GeInSbSe (P3m1, trigonal), on the lattice of GeGaSbSe; rev-vdW-DF2; lowest optical-branch frequency at the BZ center (negative for an imaginary mode): 41.08 cm-1
TiRu₃ (P6₃/mmc, hexagonal), on the lattice of MoRu3; MACE-MPA-0 (machine-learned potential); lowest optical-branch frequency at the BZ center (negative for an imaginary mode): 41.09 cm-1
Y₃ScO₆ (R-3, rhombohedral), +2% uniaxial strain along [11-20]; DFT (r2SCAN); lowest optical-branch frequency at the BZ center (negative for an imaginary mode): 104.9 cm-1; average ε∞: 3.859; orientationally averaged refractive index in the long-wavelength limit: 1.964
LaNiBi (F-43m, cubic); HISS+SOC; lowest optical-branch frequency at the BZ center (negative for an imaginary mode): 112.8 cm-1
TlRhF6 (R-3); DFT (PBEsol); lowest optical-branch frequency at the BZ center (negative for an imaginary mode): 120.3 cm-1
Co₂Al₂Si (P-3m1, trigonal), +2% uniaxial strain along [0001], other dimensions held; DFT (PBEsol); lowest optical-branch frequency at the BZ center (negative for an imaginary mode): 222.3 cm-1
CrAlS₃ (Cmc2₁, orthorhombic), on the lattice of CrAlSe3; r²SCAN+rVV10; lowest optical-branch frequency at the BZ center (negative for an imaginary mode): 72.86 cm-1
Ta₅Al (Cmmm, orthorhombic); DFT (r2SCAN); lowest optical-branch frequency at the BZ center (negative for an imaginary mode): 70.39 cm-1
Ge₄RuP₄ (P1, triclinic); DFT (r2SCAN); lowest optical-branch frequency at the BZ center (negative for an imaginary mode): 139.7 cm-1
Co₂PdPt₅ (I4/mmm, tetragonal), +2.4% uniaxial strain along [001]; MACE-MPA-0 (machine-learned potential); lowest optical-branch frequency at the BZ center (negative for an imaginary mode): 44.51 cm-1
beta-cobalt pyroarsenate, at 15 GPa; HISS (remark: doubtful: the cells may be in different spin or electronic states, so their differences needn't come from the stated change); lowest optical-branch frequency at the BZ center (negative for an imaginary mode): -531.4 cm-1
Ba₃Mg₂As₄ (C2/m, monoclinic), at 6 GPa; DFT (r2SCAN); lowest optical-branch frequency at the BZ center (negative for an imaginary mode): 67.90 cm-1